First-principles data

Calculations on Ag on Ge's site in diamond-cubic Ge (space group Fd-3m) (at the measured lattice, charge +1, atom: Ge with 4 Ge at 2.45 to 2.48 Å, 4.0 Å from the defect) with HSE06 ΔSCF on r²SCAN geometries (remark: such values missed their lab check; the ground state's spin is unsure; one k-point can split like atoms by about 0.3 eV; less sure, as charge may have moved towards the hole) yield a Ge 2p core-level shift relative to the perfect crystal of 0.12 eV.

Calculations on a Ge atom (bonded to 3 Si at 2.40 to 2.66 Å and 1 Ge at 2.44 Å; 3.5 Å from the defect's centre; 0.9 Å into the Si0.5Ge0.5 from the interface) at a Ge vacancy (charge -2; 3.5 Å into the Si0.5Ge0.5 from the interface) in a stack of pseudomorphic Si0.5Ge0.5 layer on the Si(001) substrate with PBEsol ΔSCF on HSE06 geometries (remark: atoms' shifts narrowly missed their lab check; one small model of the interface) yield a ΔBE (Ge 2p, same atom, with defect minus without) of -0.75 eV, a Ge 2p ΔBE, initial-state part (with defect minus without, same atom) of -0.65 eV and a final-state contribution to the Ge 2p core-level shift relative to the same atom without the defect of -0.10 eV.

Calculations on the Ge–Zr complex (Ge_{Y}–Zr_{Y}) in bixbyite Y2O3 (charge -2, on the Y site with 6 O at 2.25 to 2.33 Å and the Y site with 6 O at 2.28 Å, atom: Ge with 2 O at 1.99 to 2.04 Å, part of the defect) with HSE06 ΔSCF on r²SCAN geometries (remark: such values missed their lab check) yield a Ge 2p core-level binding energy shift relative to substitutional Ge on the Y site in charge state +1 of -4.00 eV.

With r²SCAN ΔSCF on HSE06 geometries, we obtain for a Ge atom (bonded to 1 N at 1.92 Å and 3 Ge at 2.46 to 2.60 Å; bonded to the added N; 1.9 Å into the Ge from the interface) at a Ge dangling bond (backed by three Ge) with N in place of the Ge (charge 0; 1.2 Å into the Ge from the interface) in a stack of Al2O3/Ge(001) (remark: atoms' shifts narrowly missed their lab check; one small model of the interface) a Ge 2p binding energy minus its mean over interior atoms of the germanium without the defect of 0.37 eV.

Calculations on the Ge–Mg complex (Ge_{Ga}–Mg_{Ga}) in monoclinic Ga2O3 (charge 0, on the Ga site with 4 O at 1.84 to 1.87 Å and the Ga site with 6 O at 1.94 to 2.07 Å, atom: Ge with 4 O at 1.74 to 1.79 Å, part of the defect) with PBEsol ΔSCF on r²SCAN geometries (remark: such values missed their lab check) yield a Ge 2p core-level binding energy shift relative to substitutional Ge on the Ga site in charge state +1 of -0.41 eV.

Calculations on a Ge atom (bonded to 1 F at 1.75 Å and 3 Ge at 2.40 to 2.44 Å; bonded to the added F; 1.1 Å into the Ge from the interface) at a Ge dangling bond (backed by three Ge) with added F (charge 0; 0.7 Å into the Ge from the interface) in a stack of nitrided GeO2 on Ge(001) with PBEsol ΔSCF on HSE06 geometries (remark: atoms' shifts narrowly missed their lab check; one small model of the interface) yield a Ge 2p binding energy minus its mean over interior atoms of the germanium without the defect of 0.48 eV, a Ge 2p binding energy shift due to initial-state effects, relative to the line averaged over the germanium interior before the defect is introduced of 0.12 eV and a ΔBE(Ge 2p), final-state term, w.r.t. mean line inside defect-free Ge of 0.36 eV.

With HSE06 ΔSCF, we obtain for a Ge atom (bonded to 1 H at 1.68 Å, 2 Si at 2.35 to 2.36 Å and 1 Ge at 2.41 Å; bonded to the added H; 7.4 Å into the Si0.75Ge0.25 from the interface) at interstitial H (charge +1; 8.1 Å into the Si0.75Ge0.25 from the interface) in a stack of SiO2/Si0.75Ge0.25(001) system with the in-plane lattice parameter fixed to that of Si (remark: atoms' shifts narrowly missed their lab check; one small model of the interface; the alloy is an ordered stand-in) a ΔBE (Ge 2p, same atom, with defect minus without) of 1.07 eV.

Calculations on the Ge–Ge complex (Ge_{La}–Ge_{La}) in hexagonal La2O3 (space group P-3m1, no. 164) (charge 0, atom: Ge with 4 O at 1.76 to 1.82 Å, part of the defect) with r²SCAN ΔSCF (remark: such values missed their lab check) yield a Ge 2p core-level binding energy shift relative to substitutional Ge on the La site in charge state +1 of -0.20 eV, a Ge 2p BE shift due to initial-state effects, relative to the Ge-on-La defect at q = +1 of -0.15 eV and a Ge 2p XPS shift due to final-state effects (referenced to germanium substituting for lanthanum in the +1 charge state) of -0.05 eV.